Calculated properties

Compound  Space group  Case  Theory  Remark  Result
In$_{5}$PBi$_{2}$Sb$_{2}$  R3m  constrained to the Ga$_{5}$PBi$_{2}$Sb$_{2}$ lattice  GGA-PBEsol  -  frequency of the lowest Γ-point optical mode (negative values denote imaginary frequencies) -25.82 cm⁻¹
SiGeS$_{2}$Se$_{2}$  P$\bar{3}$m1  -  rVV10  -  enthalpy of formation -0.3 eV/atom
Y$_{3}$ZrCo$_{6}$Al$_{2}$  R3m  -  r²SCAN  -  DOS within ~0.4 eV of E$_{F}$ 0.952 states/eV per atom; frequency of the highest optical mode at Γ in the computed cell 383.6 cm⁻¹; E$_{mix}$ (ref. Zr$_{2}$Co$_{3}$Al and Y$_{2}$Co$_{3}$Al, both R$\bar{3}$m) 14.06 meV atom⁻¹
SrCu$_{2}$Ga  C2/m  -  HSE  -  enthalpy of formation -0.3 eV/atom
Fr2AgGaF6  #225  (111)-plane biaxial strain: +0.75%  HSE03  -  theoretical band gap 4.6 eV
CrF$_{6}$  R$\bar{3}$  -  DD-RSH-CAM  -  theoretical minimum direct band gap 5.708 eV
In$_{2}$Ga$_{2}$AsSbP$_{2}$  Pm  2 GPa  r²SCAN  -  atomic volume 25 Å³ per atom
In$_{3}$AlP$_{3}$Sb  R3m  -  MACE-MPA-0 (machine-learned potential)  -  C44 21.34 GPa; ν (Hill average) 0.327; Vickers hardness predicted by an empirical model 3.609 GPa; v$_{L}$ (polycrystal) 4.546 km s⁻¹; shear sound speed (polycrystalline) 2.307 km s⁻¹; Θ$_{D}$ (elastic) 256.3 K
In$_{3}$NbO$_{4}$  Imm2  -  MACE-MPA-0 (machine-learned potential)  without LO-TO splitting  maximum zone-center phonon frequency (no LO-TO splitting) 749 cm⁻¹
CeScSi  I4/mmm  biaxial ε$_{∥}$ = -1%, (001) plane  GGA-PBEsol  -  net magnetic moment μ 0.3 Bohr magnetons per atom
VRuIrPt  Pmmm  -  vdW-DF2  without LO-TO splitting  maximum zone-center phonon frequency (no LO-TO splitting) 196 cm⁻¹
Ti$_{2}$Mo$_{2}$S$_{5}$Se$_{3}$  P3m1  strained +3.38% in shear between [11$\bar{2}$0] and [1$\bar{1}$00]  r2SCAN+D3(BJ)  without LO-TO splitting  maximum zone-center phonon frequency (no LO-TO splitting) 445 cm⁻¹
SnB$_{2}$O$_{3}$F$_{2}$  P31m  -  r²SCAN  -  electron band mass 1.11 mₑ
MgCu$_{2}$GeTe$_{4}$  I$\bar{4}$2m  -  PET-OMat-S (machine-learned potential)  -  Voigt–Reuss–Hill shear modulus 18.47 GPa; Young's modulus (Voigt–Reuss–Hill average) 48.84 GPa; C11 61.25 GPa; C12 39.25 GPa; C13 37.84 GPa; C33 59.27 GPa
thortveitite-type Mg$_{2}$P$_{2}$O$_{7}$  -  -  GGA-PBEsol  -  enthalpy of formation -2.7 eV/atom
Mg$_{2}$SnSiN$_{4}$  I$\bar{4}$2m  15 GPa  PET-OMAD-S (machine-learned potential)  -  atomic volume 11 Å³ per atom
Rh$_{3}$Pd$_{2}$PtO$_{6}$  C2/m  -  GGA-PBEsol  -  enthalpy of formation -0.6 eV/atom
Pb$_{5}$Se$_{3}$Te$_{2}$  Immm  2 GPa  GFN1-xTB (tight binding)  -  frequency of the lowest Γ-point optical mode (negative values denote imaginary frequencies) -63.49 cm⁻¹
ScSbO$_{4}$  C2/m  -  HSE  -  enthalpy of formation -2.4 eV/atom
hexagonal GeSb$_{4}$Te$_{7}$  -  uniaxial [11$\bar{2}$0] strain of +0.75%  rVV10  -  frequency of the lowest Γ-point optical mode (negative values denote imaginary frequencies) -25.85 cm⁻¹
HfPdPtAu  F222  -  HSE  -  theoretical band gap 0.0 eV
TiNbAl  P6$_{3}$/mmc  strained +2.4% in shear between [11$\bar{2}$0] and [1$\bar{1}$00]  r²SCAN  -  frequency of the lowest Γ-point optical mode (negative values denote imaginary frequencies) 118.6 cm⁻¹
In$_{3}$GaSb$_{2}$As$_{2}$  Cm  -  SCAN+rVV10  -  enthalpy of formation -0.2 eV/atom
In3Al2P3As2  R3m  at 3 GPa  PET-MAD-S 1.6 (machine-learned potential)  without LO-TO splitting  maximum zone-center phonon frequency (no LO-TO splitting) 452 cm⁻¹